First-principles data

calcium ruthenium oxide CaRuO3 [P6_322] | HSE06 (remark: doubtful: the cells may differ in a second way, such as a distortion that only some of them made, so their differences needn't come from the stated change) | DOS within ~0.4 eV of EF 0.421 states/eV per atom
Cr3Si-type Mo3Sn, indium on the tin site (InSn), 1 out of 8 | r2SCAN | DOS within ~0.4 eV of EF 0.550 states/eV per atom